{"compound": "HfO2(-111) (monoclinic, clean surface)", "system": "surface Hf atom (bonded to 6 O, and to Br of the adsorbate; 1.1 Å below the adsorbate-free surface's top heavy atom) beside intact adsorbed HBr, coverage 0.76 × 10¹⁴ cm⁻²", "method": "PBEsol ΔSCF on r²SCAN+rVV10 geometries", "remark": "its lab check passed, but had no case like this; at best metastable, as a reacted form is lower; less sure for a transition metal in a compound", "ΔBE(Hf 4f7/2) vs. the substrate peak [eV]": 0.26}